Simulation summary

## amorphous HfO2 bearing 6.7 fluorine atoms per square nanometer, reaction HfCl4 → HfCl4* (between the inhibitors) at a full inhibitor layer of aniline (bound by aniline → aniline*; 3.3 per nm²), less one molecule per cell,, 1.19 nm² slab cell, gas phase at 10 Pa
transition-state theory on ωB97M-V//r2SCAN+rVV10 results
remark: not checked against measurements; a lower path may exist; from a constrained structure, not a true saddle; one patch of a glass that a learned potential made; the slab has a lower form; the top may be a constrained point on the way into the layer; with estimated vibrations
common logarithm of the forward reaction rate coefficient (per second, from the adsorbed state) at 250 °C: 6.4

## bare Cu(111), reaction Ru(chd)(CO)3 → Ru(chd)(CO)2* + CO* (Ru(chd)(CO)3 = tricarbonyl(1,3-cyclohexadiene)ruthenium) at a full inhibitor layer of butanethiol (bound by BuSH → C4H9S* + ½ H2; 6.1 per nm²), 1.48 nm² cell, gas at 10 Pa
transition-state theory on rev-vdW-DF2//r2SCAN+rVV10 results
remark: not checked against measurements; a surface atom is drawn up, over an unknown barrier; from a constrained structure, not a true saddle; with estimated vibrations
common logarithm of the forward reaction rate coefficient (per second, from the adsorbed state) at 250 °C: -31.4

## amorphous Si3N4 with 4.3 NH2 and 4.3 NH per nm², reaction [C6H5O]* + Ru(EtCp)2 → EtCp* + [C6H5O]Ru(EtCp) (Ru(EtCp)2 = bis(ethylcyclopentadienyl)ruthenium) at a full inhibitor layer of phenol (bound by phenol → C6H5O* + H*; 1.7 per nm²), less one molecule per cell,, 1.16 nm² cell
HSE06-D3(BJ)//r2SCAN+rVV10 results
remark: not checked against measurements; from a constrained structure, not a true saddle; its edge-sharing tetrahedra may be unusually reactive; one patch of a glass that a learned potential made; the slab has a lower form
energy of the transition state with respect to the separated reactants: 4.50 eV
activation energy E_a referenced to the adsorbed state: 5.86 eV

## methylated a-SiO2 (SiOCH model) with 2.8 Si-CH3 and 1.4 OH per nm², reaction O-H* + Cu(hfac)2 → O-Cu(hfac)* + Hhfac (Cu(hfac)2 = bis(hexafluoroacetylacetonato)copper) at a full inhibitor layer of (dimethylamino)trimethylsilane (bound by SiMe3(NMe2) + H* → SiC3H9* + C2H7N; 0.7 per nm²), 1.45 nm² slab cell, gas phase at 10 Pa
transition-state theory on ωB97M-V//r2SCAN+rVV10 results
remark: not checked against measurements; crowded by its periodic images; no saddle was found; one patch of a glass that a learned potential made; the products lie above the transition state; the slab may have a lower form; with estimated vibrations
base-10 logarithm of the per-site net rate in s⁻¹ at 150 °C, assuming no competing reactions: -9.5
base-10 logarithm of the per-site net rate in s⁻¹ at 250 °C, assuming no competing reactions: -7.1
base-10 logarithm of the per-site net rate in s⁻¹ at 350 °C, assuming no competing reactions: -5.5

## Ru(0001) at full monolayer H* coverage on fcc sites, reaction Hf(NMe2)4 → Hf(NMe2)3* + NMe2* (Hf(NMe2)4 = tetrakis(dimethylamido)hafnium), 1.01 nm² slab cell, gas phase at 10 Pa
transition-state theory on rev-vdW-DF2//r2SCAN+rVV10 results
remark: this method missed its lab check on sticking probabilities; another reaction may be faster; from a constrained structure, not a true saddle; with estimated vibrations
common logarithm of the forward reaction rate coefficient (per second, from the adsorbed state) at 250 °C: 7.1

## bare W(110), reaction C2H5S* + H2O → EtSH + OH* at a full inhibitor layer of ethanethiol (bound by EtSH → C2H5S* + ½ H2; 6.1 per nm²), 1.48 nm² cell
r2SCAN+rVV10 results
remark: this method missed its lab check on layers' densities and losses
activation energy E_a referenced to the adsorbed state: 0.40 eV
energy of the transition state with respect to the separated reactants: 0.28 eV
final-state energy with products adsorbed, relative to reactants at infinite separation: 0.07 eV
reaction energy including product desorption, relative to the separated reactants: 1.47 eV
reaction energy for desorption of the gaseous product: 1.40 eV

## TiN(111) capped with a complete NH layer in place of the next N layer, reaction N-H* + HfCp(NMe2)3 → N-Hf(C5H5)(NMe2)2* + HNMe2 (HfCp(NMe2)3 = (cyclopentadienyl)tris(dimethylamido)hafnium), A = 0.93 nm² per cell
r2SCAN+rVV10 results
remark: not checked against measurements
reaction energy including product desorption, relative to the separated reactants: -0.46 eV

## (110) face of molybdenum with a half monolayer of atomic oxygen adsorbed in threefold hollow positions (2×1 periodicity), reaction MoO2Cl2 → MoOCl2* + O*, A = 1.12 nm² per cell
optB88-vdW//r2SCAN+rVV10 results
remark: not checked against measurements
final-state energy with products adsorbed, relative to reactants at infinite separation: -2.28 eV